Computed values

Q: What does DFT (PBE) give for trigonal HgMgTe3Zn (11-20) [P3m1] (6.7 Å thick film)?
A: The ionization potential is 5.18 eV.

Task: estimate the HSEsol result for the (001) surface of TiGe2O6 [C2] (11.6 Å film).
Answer: ionization potential 9.62 eV